DFT results

r2SCAN+rVV10 run on AlN(10-10) with OH and H coadsorbed one per site on all first-layer Al and N atoms respectively, band of the Al-O stretch of O bonded to Al and Hf (mixed with the Hf-O stretch of O bonded to Al and Hf; one mode per cell) at the reacting site after the step O-H* + HfCl4 → O-HfCl3* + HCl, lateral cell size 0.9 nm² (remark: the product may have lower forms) finished: harmonic frequency = 931 cm⁻¹, harmonic frequency with H replaced by D = 935 cm⁻¹
rev-vdW-DF2 run on adsorbate-free Mo(110), band of the bend of CH bonded to two C and Mo (the 6th highest in wavenumber of 6 such; 2 modes per cell) at the reacting site after the step aniline → NHPh* + H* (aniline dissociates at a bond to H), lateral cell size 1.1 nm² (remark: such values missed their lab check in r2SCAN+rVV10; the product may have lower forms) finished: intensity-weighted ⟨ν̃_harm⟩ = 685 cm⁻¹
r2SCAN meta-GGA run on germanium (Ge), H_i-S_Ge, at the measured lattice, charge +1, C3v symmetry, local vibrational mode: the highest of 3, mainly a stretch of Ge-H (remark: the cell may be too small) finished: harmonic vibrational frequency = 2127 cm⁻¹, ω_harm (64-site cell, 1 k-point) = 2112 cm⁻¹, harmonic wavenumber with deuterium substituted for the hydrogen atom of the defect = 1514 cm⁻¹
PBEsol at r2SCAN's lattice run on rutile titanium dioxide, H_i-Al_Ti, charge 0, C1 symmetry, local vibrational mode: the 2nd highest of 2, a bend or wag of H across its bond to O (remark: the perfect host has unstable modes in r2SCAN) finished: harmonic vibrational frequency = 1020 cm⁻¹
r2SCAN+rVV10 run on Q³ α-cristobalite SiO2(101) surface (4.9 SiOH nm⁻²), band of the skeletal bend at CH bonded to two C and Ru (mixed with the antisymmetric Ru-C stretch of CH bonded to two C and Ru; the higher in wavenumber of 2 such; one mode per cell) at the reacting site after the step Ru(chd)(CO)3 → Ru(chd)(CO)2* + CO (chd = 1,3-cyclohexadiene), lateral cell size 1.6 nm² (remark: such values missed their lab check in r2SCAN+rVV10; the product may have lower forms) finished: harmonic frequency = 635 cm⁻¹
PBEsol at r2SCAN's lattice run on gallium nitride (GaN), Li_Ga, charge -2, C3v symmetry, local vibrational mode: the highest of 7, mostly of atoms other than the defect's Li, 2-fold degenerate (remark: may lie within the host's longitudinal optical band) finished: harmonic vibrational frequency = 734 cm⁻¹
PBEsol at r2SCAN's lattice run on A-lanthanum oxide, H_i-Si_La, charge +2, C1 but nearly Cs symmetry, local vibrational mode: the 3rd highest of 7 (remark: its lab check passed, but had no case like this; may depend on the cell's size and k-points) finished: harmonic vibrational frequency = 852 cm⁻¹
DFT (PBEsol) run on amorphous InGaZnO4 surface carrying 6.9 × 10¹⁴ OH/cm², band of the O-H stretch of OH bonded to Al and Zn (one mode per cell) at the reacting site after the step O-AlCl2* + H2O → O-AlCl(OH)* + HCl (earlier: AlCl3 monomer binds at O-H and loses Cl as HCl), lateral cell size 1.2 nm² (remark: such values missed their lab check in r2SCAN+rVV10; one small patch, and a learned potential made the glass; the product may have lower forms) finished: harmonic frequency = 3712 cm⁻¹
rev-vdW-DF2 run on hydroxylated alpha-Al2O3 (0001) carrying 15.3 × 10¹⁴ bridging OH/cm², band of the antisymmetric C-H stretch of CH3 bonded to Si (6 modes per cell) at the reacting site before the step O-SiMe3* + TiCl4 → O-TiCl3* + SiMe3Cl (earlier: SiMe3(NMe2) binds at O-H and loses NMe2 as HNMe2), lateral cell size 1.4 nm² (remark: such values missed their lab check in r2SCAN+rVV10) finished: intensity-weighted ⟨ν̃_harm⟩ = 2997 cm⁻¹
r2SCAN+rVV10 run on adsorbate-free Ru(0001), band of the rock of CH3 bonded to Si (mixed with the rock of CH3 bonded to Ru and Si; the higher in wavenumber of 2 such; one mode per cell) at the reacting site before the step SiMe3* → SiMe2* + Me* (earlier: SiMe3(NMe2) dissociates at its bond to NMe2), lateral cell size 1.0 nm² (remark: such values missed their lab check in r2SCAN+rVV10) finished: harmonic frequency = 820 cm⁻¹, harmonic frequency with H replaced by D = 656 cm⁻¹
rev-vdW-DF2 run on β-Si3N4(0001) with 6.0 NH2 and 6.0 NH per nm², band of the antisymmetric N-H stretch of weakly hydrogen-bonded NH2 bonded to Hf and Si (one mode per cell) at the reacting site before the step N-HfCl2(NH2)* + NH3 → N-HfCl(NH2)2* + HCl (earlier: HfCl4 binds at N-H and loses Cl as HCl, then NH3 replaces the grafted group's Cl with NH2, releasing HCl), 1.5 nm² cell (remark: such values missed their lab check in r2SCAN+rVV10) finished: harmonic frequency = 3474 cm⁻¹
rev-vdW-DF2 run on silicon (111) surface terminated with one OH group per outermost atom, band of the Si-O stretch of OH bonded to Si (4 modes per cell) at the reacting site after the step O-H* + MoO2Cl2 → O-MoO2Cl* + HCl, lateral cell size 1.2 nm² (remark: an idealized termination; the product may have lower forms) finished: intensity-weighted ⟨ν̃_harm⟩ = 788 cm⁻¹
DFT (PBEsol) run on adsorbate-free Ir(111), band of the up-and-down vibration of H bonded to three Ir (one mode per cell) at the reacting site before the step OMe* + H* → MeOH (earlier: MeOH dissociates at a bond to H), lateral cell size 1.0 nm² (remark: such values missed their lab check in r2SCAN+rVV10) finished: harmonic frequency = 1164 cm⁻¹
r2SCAN meta-GGA run on 2H-tungsten diselenide, H_i-V_W, 2H polytype, at the measured lattice, charge -2, Cs but nearly C2v symmetry, local vibrational mode: the 2nd highest of 3, an asymmetric W-H-W stretch finished: harmonic vibrational frequency = 1188 cm⁻¹, harmonic wavenumber with deuterium substituted for the hydrogen atom of the defect = 842 cm⁻¹
HSE06 at r2SCAN's lattice run on magnesium oxide (MgO), Ti_Mg-B_Mg, charge +1, C1 symmetry, local vibrational mode: the highest of 4, mainly a stretch of O-B (remark: its lab check passed, but had no case like this) finished: harmonic vibrational frequency = 1205 cm⁻¹
HSE06 hybrid DFT run on 2H-molybdenum disulfide, N_S-N_S, 2H polytype, at the measured lattice, charge 0, D3h symmetry, local vibrational mode: the 2nd highest of 4, 2-fold degenerate (remark: the structure may be metastable in r2SCAN) finished: harmonic vibrational frequency = 689 cm⁻¹
HSE06 at r2SCAN's lattice run on monoclinic zirconia (P21/c, monoclinic), Si_Zr-Sc_Zr, charge -1, C1 symmetry, local vibrational mode: the 3rd highest of 3, mainly a stretch of O-Si (remark: its lab check passed, but had no case like this) finished: harmonic vibrational frequency = 868 cm⁻¹
DFT (PBEsol) run on adsorbate-free Rh(111), band of the Rh-C stretch of CH2 bonded to C and Rh (one mode per cell) at the reacting site after the step ZnEt2 → ZnEt* + Et*, lateral cell size 1.0 nm² (remark: such values missed their lab check in r2SCAN+rVV10; the product may have lower forms) finished: harmonic frequency = 474 cm⁻¹
DFT (PBEsol) run on GaAs(110), with one OH on each top Ga and one H on each top As, band of the skeletal bend at Mo bonded to Cl and three O (mixed with the skeletal bend at Ga bonded to three As and O; one mode per cell) at the reacting site after the step O-H* + MoO2Cl2 → O-MoO2Cl* + HCl, 1.4 nm² cell (remark: the product may have lower forms) finished: harmonic frequency = 326 cm⁻¹
r2SCAN+rVV10 run on pristine InAs(110), gain peak (mostly the antisymmetric N-C stretch of CH3 bonded to N) in the infrared difference spectrum (after less before, reacting groups only, field normal to the surface, 20 cm-1 line width) of the step SiMe3(NMe2) → SiMe3* + NMe2*, lateral cell size 1.6 nm² (remark: the product may have lower forms) finished: harmonic frequency = 1190 cm⁻¹
r2SCAN meta-GGA run on zinc oxide (ZnO), Na_Zn-N_O, charge +4, C1 symmetry, local vibrational mode: the 4th highest of 5 found about its light atoms, mostly of atoms other than the defect's N, in a phonon gap (remark: its lab check passed, but had no case like this; further local modes may be missing) finished: harmonic vibrational frequency = 356 cm⁻¹, harmonic wavenumber after ¹⁴N → ¹⁵N isotopic substitution at the defect N atom = 355 cm⁻¹
r2SCAN+rVV10 run on adsorbate-free Cu(100), band of the antisymmetric Si-C stretch of CH3 bonded to Si (mixed with the rock of CH3 bonded to Si; 2 modes per cell) at the reacting site after the step SiMe3(NMe2) → SiMe3* + NMe2*, lateral cell size 1.0 nm² (remark: such values missed their lab check in r2SCAN+rVV10; the product may have lower forms) finished: intensity-weighted ⟨ν̃_harm⟩ = 666 cm⁻¹
r2SCAN+rVV10 run on hydroxylated m-HfO2(001) (7.6 μ-OH per nm²), band of the O-H stretch of hydrogen-bonded OH bonded to two Hf (3 modes per cell) at the reacting site before the step O-H* + MoO2Cl2 → O-MoO2Cl* + HCl, lateral cell size 1.1 nm² (remark: such values missed their lab check in r2SCAN+rVV10) finished: intensity-weighted ⟨ν̃_harm⟩ = 3442 cm⁻¹, harmonic frequency with H replaced by D = 2506 cm⁻¹
r2SCAN meta-GGA run on 4H-silicon carbide, F_i-P_Si, 4H polytype, charge 0, Cs symmetry, local vibrational mode: the 2nd highest of 2 found about its light atoms, mostly of atoms other than the defect's P and F, in a phonon gap (remark: its lab check passed, but had no case like this; further local modes may be missing) finished: harmonic vibrational frequency = 675 cm⁻¹
PBEsol at r2SCAN's lattice run on zincblende SiGe (F-43m, cubic), V_Si-C_Si, an ordered alloy, charge -1, Cs symmetry, local vibrational mode: the 3rd highest of 3 (remark: the ground state's spin is unsure; the cell may be too small) finished: ω_harm (64-site cell, 1 k-point) = 499 cm⁻¹
r2SCAN meta-GGA run on alpha-quartz germanium dioxide, H_i-Al_Ge, charge 0, C1 symmetry, local vibrational mode: the 6th highest of 6, in a phonon gap (remark: its lab check passed, but had no case like this; may lie within the host's longitudinal optical band) finished: harmonic vibrational frequency = 345 cm⁻¹
r2SCAN meta-GGA run on beta-gallium oxide, Si_Ga-Li_Ga, charge 0, at a 4-fold site of Ga, C1 symmetry, local vibrational mode: the 2nd highest of 3, mainly a stretch of O-Si (remark: its lab check passed, but had no case like this) finished: harmonic vibrational frequency = 860 cm⁻¹, harmonic frequency with the defect's ²⁸Si replaced by ³⁰Si = 851 cm⁻¹, harmonic LVM frequency with one ¹⁶O located 1.66 Å from the defect Si replaced by ¹⁸O = 845 cm⁻¹
HSE06 at r2SCAN's lattice run on cadmium telluride (CdTe), H_i-H_i, charge 0, D2d symmetry, local vibrational mode: the 3rd highest of 5, mainly a rattling of the whole H2 molecule finished: ω_harm (64-site cell, 1 k-point) = 429 cm⁻¹